Calculated properties

HSE06 hybrid DFT predicts that the In_i defect in InP (ground-state structure at each charge state q) has a defect level E(+3/+2) − Ev, hydrostatic strain with ΔV/V₀ = -1.5% of 0.585 eV, a defect level E(+3/+2) − Ev, hydrostatic strain with ΔV/V₀ = +1.5% of 0.612 eV, a CTL (+3/+2) referenced to the valence band edge, -2% in-plane biaxial strain on (001) of 0.506 eV, a CTL (+3/+2) referenced to the valence band edge, +2% in-plane biaxial strain on (001) of 0.487 eV, a defect level E(+3/+2) − Ev, uniaxially stressed along [110] to -1% strain of 0.542 eV and a defect level E(+3/+2) − Ev, uniaxially stressed along [110] to +1% strain of 0.570 eV.